* amorphous In-Zn oxide (In:Zn = 1:3), metal with a share of the trapped electrons at interstitial H (charge -1; with two electrons trapped on metals): HSE06 ΔSCF on r2SCAN geometries (remark: not checked against measurements; a learned potential made the glass; without the cell's charged background, about 0.2 eV higher per unit of positive charge; most sites may ionize in a larger cell; some sites include a lasting rearrangement of the glass; most sites are probably less stable than at charge +1) Zn 2p binding energy minus its mean value in the defect-free film (minimum over 9 Zn sites) -0.80 eV, maximum ΔE$_{B}$(Zn 2p) over 9 Zn-occupied sites, referenced to the mean for Zn in the defect-free film 0.07 eV
* CoSi (P2$_{1}$3, #198), Ge randomly substituted for Si, 24% of Si sites, equivalent to 12.0 per 100 total lattice sites: DFT-PBEsol ρ$_{calc}$ 7.45 g/cc, (V − V$_{perfect}$)/V$_{perfect}$ at equal number of lattice sites (uncertainty ≥ 0.5 pp) 3.2 %
* amorphous indium zinc oxide with an atomic In:Zn ratio of 1:2, Zn atom (bonded to 4 O; 2.50 Å from the defect) at interstitial H (charge +1; as a hydroxyl; nearest metals Zn at 2.5 Å, Zn at 2.5 Å, In at 2.7 Å, In at 2.9 Å and Zn at 3.1 Å): DFT (r2SCAN) (remark: not checked against measurements; a learned potential made the glass; includes a lasting rearrangement of the glass; without the cell's charged background, about 0.2 eV higher per unit of positive charge; with the core hole its sign may differ) Zn 1s binding energy shift in the initial-state approximation, relative to the Zn mean in the pristine film 0.19 eV, initial-state chemical shift of the Zn 1s XPS binding energy from the same atom's defect-free value 0.28 eV
* 4H-SiC (P63mc) with Al on 2.78% of the C sites (1.3×10²¹ cm⁻³), periodic array of neutral dopants, site beside 4 Si (quasi-cubic), at the undoped r2SCAN lattice, site symmetry 3m, no spin-orbit coupling: TASK on r2SCAN geometries (remark: not checked against measurements; another form is close in energy, and other methods may prefer it) ΔE$_{V}$ on doping (host-core aligned) -0.170 eV, retained spectral weight at the valence band maximum (VBM) 78 %, aluminum character of the valence band edge 0.5 %, VBM exchange splitting ΔE$_{ex}$ (minority − majority) 0.017 eV, E$_{C}$(doped) − E$_{C}$(undoped) with the host cores aligned 0.082 eV, CBM spectral weight 93 %
* a-InGaZnO (In:Ga:Zn = 3:1:2), 14 non-hydroxyl O atoms (those within 4 Å of the defect) at an O vacancy holding two H (charge +2; as one H on metal and a hydroxyl; the missing O was bonded to 2 In and 1 Ga; nearest metals Ga at 1.8 Å, In at 2.2 Å, In at 2.4 Å, Ga at 3.4 Å and Zn at 3.5 Å): DFT (r2SCAN) (remark: not checked against measurements; a learned potential made the glass; without the cell's charged background, about 0.2 eV higher per unit of positive charge) average defect-induced change in the initial-state O 1s binding energy of the same atoms 0.19 eV
* zinc blende SiGe, interstitial tin (Sn$_{i}$) diffusion, an ordered alloy, path: the lowest for long-range travel, charge 0: DFT (r2SCAN) (remark: a rival form or path lies close; not checked against measurements) ΔV$_{m}$ (> 0 if the migration barrier rises under compression) -0.1 Å^3, minimum ∂E$_{m}$/∂ε$_{biax}$ over orientations, (001) plane, tensile strain positive -42 meV/%, biaxial strain sensitivity of the activation energy for migration, (001) plane, tension positive, signed maximum over orientations 32 meV/%, minimum strain derivative of the migration barrier over orientations, uniaxial stress along [110] (tensile strain positive) -110 meV/%, highest change in migration barrier per unit tensile strain over all orientations, uniaxial stress along [110] 85 meV/%
* amorphous SiO2 of ordinary density, built by bond switching, reaction Si-O + H2O → Si-OH + H-O of one molecule with one Si-O bond, at one 1.63 Å bond picked for a low transition state, with the attacked Si bonded to 4 O, and the leaving O to 2 Si at an angle of 130° to the bond, at the transition state: r2SCAN+rVV10 (remark: the glass is a bond-switching model) imaginary frequency ν‡ with the rest of the glass network frozen 857 1/cm, separation between the Si under attack and the departing O 1.98 Å, distance between the attacked Si and the O of the molecule 1.73 Å, distance of the transferred hydrogen atom from the molecule's oxygen atom 1.12 Å, internuclear distance r from the migrating H to the leaving-group O 1.32 Å
* ring opening of adsorbed cyclo[SiSiSi] to adsorbed SiSiSi on Mo(321): harmonic transition-state theory on optB88-vdW//rev-vdW-DF2 (remark: the same calculation in rev-vdW-DF2 missed its lab check on barriers; an adsorbate's atoms are at most weakly bonded to each other; the saddle has no imaginary mode on a rigid slab) lg(k$_{fwd}$/s⁻¹) at 200 °C 11.7, lg(k$_{fwd}$/s⁻¹) at 300 °C 11.8, lg(k$_{fwd}$/s⁻¹) at 400 °C 11.9, log10 k$_{r}$ (s⁻¹) for the reverse reaction at 300 °C -0.7
* gaseous GaH3(AsH3), name: (arsine)trihydridogallium: CCSD(T)//ωB97X-D3(BJ) (remark: not checked against measurements) vertical IP 10.33 eV, adiabatic ionization energy (AIE) 9.23 eV, AEA (anion consists of loosely bound fragments) 0.48 eV, anion vertical detachment energy (anion consists of loosely bound fragments) 2.46 eV
* fluorinated α-Al2O3(0001), with 15.3 F per nm², reaction Al* + 3 F* + 2 SiBr4(g) → Al vacancy + AlFBr2(g) + 2 SiFBr3(g) at a top Al atom (originally bonded to 3 O and 3 F), 1.37 nm² cell: rev-vdW-DF2//r2SCAN+rVV10 (remark: r2SCAN+rVV10 missed its lab check on which materials etch) energy change of the overall reaction per etched atom 3.54 eV
* reaction dmbd* → CH3C(CH)C(CH2)CH3* + H* on Ru(10-11), dmbd: 2,3-dimethylbutadiene: optB88-vdW//rev-vdW-DF2 (remark: the same calculation in rev-vdW-DF2 missed its lab check) energy barrier for the surface reaction from the adsorbed initial state 0.48 eV, TS energy vs. gas-phase reactant -2.13 eV
* gaseous Al(OEt)3⁺, doublet, cation of: triethoxoaluminium: ωB97X-D3(BJ) zero-point energy 5.719 eV
* amorphous Ga-Zn oxide (Ga:Zn = 1:1), O atom (bonded to 2 Ga and 2 Zn; 3.32 Å from the defect) at interstitial H (charge +1; as a hydroxyl; nearest metals Ga at 2.2 Å, Zn at 2.4 Å, Zn at 2.5 Å, Zn at 2.6 Å and Ga at 2.7 Å): DFT (r2SCAN) (remark: not checked against measurements; a learned potential made the glass; without the cell's charged background, about 0.2 eV higher per unit of positive charge; with the core hole its sign may differ) O 1s binding energy shift in the initial-state approximation, relative to the O mean in the pristine film 0.74 eV, initial-state chemical shift of the O 1s XPS binding energy from the same atom's defect-free value -0.07 eV
* isolated Ru adatom on Cu(111) with 25% Mg in the top layer: r2SCAN+rVV10 (remark: this method missed its lab check on metal adatoms; functionals disagree on its spin; the added element's arrangement is assumed) ΔE$_{ads}$ from the free atom (negative = exothermic) -4.051 eV
* bixbyite In$_{2}$O$_{3}$ (Ia$\bar{3}$, #206), carbon incorporated on the oxygen sublattice paired with fluorine incorporated on the oxygen sublattice, charge -1, atom: In with 1 C at 2.12 Å, 4 O at 2.12 to 2.32 Å and 1 F at 2.66 Å, 2.1 Å from the defect: PBEsol ΔSCF on r2SCAN geometries (remark: such values missed their lab check, which had only other elements) indium 3d core-electron binding energy minus its value at the same site in the defect-free lattice -0.76 eV, In 3d core-level shift with respect to the site-averaged pristine bulk value -0.75 eV
* two-atom system of uncharged Pt and Bi in free space, lowest state found, classical two-body scattering using the repulsive portion of V(R), COM collision energy: scalar-relativistic Hartree-Fock (remark: not checked against measurements) diffusion cross section at 100 eV 6.24 Å², diffusion cross section at 300 eV 4.17 Å², diffusion cross section at 1000 eV 2.45 Å², diffusion cross section at 3000 eV 1.41 Å²